{"compound": "monoclinic HfTi5V2N4", "space_group": "Pm, no. 6", "method": "GFN1-xTB (tight binding)", "bulk modulus K [GPa]": 186}
{"compound": "monoclinic HfO2", "system": "Mg substituting for Hf, 25% Mg", "method": "r²SCAN", "cell parameter a [Å]": 5.240, "length of lattice vector b [Å]": 5.116, "lattice parameter c [Å]": 5.212, "average of the 7 shortest interatomic distances from the doping site [Å]": 2.182, "volume change per atom [%]": -0.480}
{"compound": "hexagonal Mg2RhAl3", "space_group": "P63/mmc, no. 194", "system": "neutral Mg vacancy defect, 36-atom cell, from the pure elements", "method": "DFT-LDA", "remark": "doubtful: it includes the strain energy of another functional's geometry", "E_form [eV]": 1.8}
{"compound": "orthorhombic VIr2Al8", "space_group": "Immm, no. 71", "system": "Ge substituting for Al (next to 7 Al, 3 Ir and 1 V), 1 in 32", "method": "r²SCAN", "substitution energy [eV]": 0.9}